According to TASK, an O vacancy near the interface of amorphous Al2O3 on β-Ga2O3(-201) (1.1 Å into the amorphous Al2O3 from interface 1) (remark: one site in one model; shallow levels aren't counted; a lower structure may be missing) has a stable charge with the Fermi level at the VBM of β-Ga2O3 of 2 e and a stable charge with the Fermi level at the CBM of β-Ga2O3 of 0.00 e.